crystal, symmetry, case, functional, electron-phonon resistivity at 300 K [μΩ-cm], observed
Cu3Au-type Ag3Au, -, -, DFT (PBEsol), 2.1, -
In, I4/mmm, -1.2% uniaxial strain along [100], DFT (PBEsol), 7.7, "unstrained In (I4/mmm): resistivity 8.2 μΩ cm (273 K, ideal part, residual resistivity excluded; mean over directions)"